Calculated properties

When Cd1 O6 Pt3 (space group Cmmm, No. 65) is calculated with GGA-PBEsol (remark: doubtful: the gap is so narrow that the bands may be inverted), the CBM effective mass is 1.81 m_0.
We ran GLLB-SC on ordered SrHf0.5Ti0.5O3 (space group P4/mmm, No. 123) and found that its CBM effective mass is 0.91 m_0.
When antimony trisulfide (space group R-3m, No. 166) (under biaxial strain of +1% in the (0001) plane, other dimensions fixed) is calculated with PBE+D3(BJ) (remark: doubtful: the gap is so narrow that the bands may be inverted), the CBM effective mass is 0.18 m_0.
We ran r²SCAN on ordered Mg0.5Zn0.5O (space group Cm, No. 8) (uniaxial strain ε = +2.4% along [010]) and found that its CBM effective mass is 0.29 m_0.
We ran rSCAN on CdMgSSe (space group P3m1) (+0.5% biaxial strain in the (11-20) plane) and found that its CBM effective mass is 0.19 m_0.
We ran DFT-LDA on zinc-blende beryllium sulfide and found that its CBM effective mass is 0.36 m_0.
We ran GGA-PBE on ordered In0.5Al0.5N (space group Pmn21, No. 31) (biaxially strained by -1.5% in the (001) plane) and found that its CBM effective mass is 0.18 m_0.
We ran GGA-PBEsol on silver diphosphide (space group P21/c, No. 14) (biaxially strained by +1% in the (001) plane) (remark: doubtful) and found that its CBM effective mass is 0.38 m_0.
When rutile (titanium dioxide) is calculated with GGA-PBE (remark: doubtful), the CBM effective mass is 0.87 m_0. In the lab, TiO2 (anatase, I41/amd) shows an electron mass of 1 m_e (single crystal).
We ran r2SCAN+D3(BJ) on Al1 B1 N2 (space group Pmm2, No. 25) and found that its CBM effective mass is 0.47 m_0.
When aluminum oxychloride (space group Pmmn, No. 59) is calculated with DFT-LDA, the CBM effective mass is 0.38 m_0.
When Bi2 O8 W1 Zr1 (space group C2, No. 5) (biaxially strained by -2.4% in the (010) plane) is calculated with GGA-PBEsol, the CBM effective mass is 0.86 m_0.
When C1 K2 O7 Si1 Sn1 (space group P21/m, No. 11) is calculated with r²SCAN, the CBM effective mass is 0.65 m_0.
When O5 Ta1 V1 (space group P21/m, No. 11) (under biaxial strain of +2.4% in the (001) plane, other dimensions fixed) is calculated with GGA-PBE, the CBM effective mass is 2.79 m_0.
We ran GGA-PBE on CsRbTeI6 (space group F-43m) and found that its CBM effective mass is 0.31 m_0.
We ran GGA-PBE on ordered MgGe0.5Si0.5N2 (space group Pc, No. 7) (uniaxially strained by +1.5% along [010], zero transverse strain) and found that its CBM effective mass is 0.29 m_0.